PBEsol predicts that Ca4Hf3RuO12 (#123) has an atomic volume of 13.0 Å3/atom.
PBEsol predicts that NaRhS2 (R-3m) has a unit cell dimension a of 3.600 Å, a cell parameter along the c axis of 18.57 Å, a density of 4.543 g cm⁻³ and a nearest-neighbor distance averaged over all atoms of 2.493 Å.
r²SCAN gives MnTaMoIr (#216) (remark: doubtful) a K0 of 227 GPa.
r²SCAN gives Cd2SeTe (#129) (ε_[100] = +3%, uniaxial) a cell parameter along the c axis of 11.72 Å, a density of 6.886 g cm⁻³, a nearest-neighbor distance averaged over all atoms of 2.823 Å, a d_min(Cd–first shell) of 2.747 Å, a largest Cd–ligand distance in the first coordination shell of 3.179 Å and a mean lateral strain ε_lat of -0.971 %.
HSE06 gives FeSi-type cobalt monosilicide (ε_[111] = +1%, uniaxial) an atomic volume of 10.4 Å3/atom.
MACE-MPA-0 (machine-learned potential) predicts that MnCr3Pt12 (#229) has a shear modulus (VRH average) of 98.77 GPa, an E_VRH of 261.4 GPa, a single-crystal elastic constant C11 of 346.4 GPa, a single-crystal elastic constant C12 of 195.8 GPa, a single-crystal elastic constant C44 of 118.5 GPa and a VRH Poisson's ratio of 0.323.
r²SCAN predicts that HgZnSeTe (#115) (remark: doubtful: the gap is so narrow that the bands may be inverted) has a conduction-band effective mass of 0.03 mₑ.
r²SCAN gives Ta2Mo5 (#12) (constrained to the V2Mo5 lattice) a K0 of 353 GPa.
MEAM (force field) gives Fe3Co2 (I4/mmm) an atomic volume of 11.5 Å3/atom.
PBEsol gives lanthanum fluoride selenide (#194) (-1% biaxial strain parallel to (0001)) a strain along the (0001) plane normal of 0.792 %.
PBEsol predicts that Ga2AlB2N5 (#160) (9 GPa) has a conduction-band effective mass of 0.42 mₑ.
PBEsol+SOC gives L12 VRh3 (+1.6% biaxial strain parallel to (001)) a mean Fermi velocity ⟨vF⟩ of 4.546 10⁵ m/s.
PBEsol predicts that Lu2Zr2S7 (#227) has a K0 of 84 GPa.
r2SCAN+D3(BJ) predicts that Mg3SiS2F6 (P-3m1) has an atomic volume of 12.8 Å3/atom.
HISS predicts that Ta5Co4Mo (P4/mmm) has an atomic volume of 14.4 Å3/atom.
PBEsol gives BaSr5Au4Zn4As8 (#12) (0.5 GPa) a calculated bandgap energy of 0.00 eV.
rev-vdW-DF2 predicts that Nb2MoTe6 (#12) (+1% biaxial strain parallel to (100)) has an atomic volume of 26.8 Å3/atom.
LDA gives Na4SnP2 (#166) (remark: doubtful: it includes the strain energy of another functional's geometry) an E_f of -0.18 eV atom⁻¹.
r2SCAN-L gives Pd3WSe5 (R3) a calculated bandgap energy of 0.00 eV.
r²SCAN gives TiNiAl6 (#12) (5 GPa) a DOS within ~0.2 eV of EF of 0.368 states/eV per atom.
r²SCAN predicts that D019 Ti3In (#194) (ε_[1-100] = -1%, uniaxial) has an atomic volume of 17.9 Å3/atom.
PBEsol gives copper(II) sulfide (#12) a DOS within ~0.2 eV of EF of 0.396 states/eV per atom and a mean Fermi velocity ⟨vF⟩ of 4.911 10⁵ m/s.
HSE06+D3 predicts that C2N4O4Te3 (C2/c) (at 6 GPa) has a calculated direct band gap of 0.609 eV.
PBEsol predicts that WAu4 (I4/m) (-2% uniaxial strain along [100]) (remark: doubtful: the average over energy may be far from the value at the Fermi level itself, and can even change the other way) has a DOS within ~0.2 eV of EF of 0.943 states/eV per atom.